- rearranged form of bare monoclinic HfO2(001), then modified (O replaced by 2 F: 0.9 per nm²), recoil ejection of HfF from the surface, kick along the outward normal to the group HfF as a whole with ligands that it shared with its neighbours, which has 5 Hf-O and 1 F-Hf bonds to the surface and whose Hf lies 1.20 Å below the highest atom, 1.06 nm² cell at 0 K, one trajectory after a recoil of 18.98 eV, the departing fragment being the kicked atoms with any ligands that hung on them, less any that have broken away: r2SCAN molecular dynamics Δz(t = 13.65 fs) of the outgoing fragment 0.57 Å, Δz(t = 24.95 fs) of the outgoing fragment 1.01 Å, Δz(t = 39.68 fs) of the outgoing fragment 1.52 Å, Δz(t = 55.91 fs) of the outgoing fragment 2.03 Å, Δz(t = 73.56 fs) of the outgoing fragment 2.53 Å, Δz(t = 95.94 fs) of the outgoing fragment 3.05 Å